Computed values

A neutral lead vacancy (V_{Pb}) (4-fold site) in Pb4F7I (Cmcm, #63) (24-atom cell) was studied in PBEsol (remark: doubtful: the moment doesn't fit the electron count, so bands are partly filled on this k-mesh), where its theoretical largest gap near E_F equals 3.501 eV and its theoretical energy gap between occupied and unoccupied states equals 0.000 eV.